Calculated properties

Within optB86b-vdW, rhombohedral Ga₃AsSe₃Te₃ [R3m] is found to have an average DOS within approximately ±0.2 eV of the Fermi level of 0.259 states/eV per atom.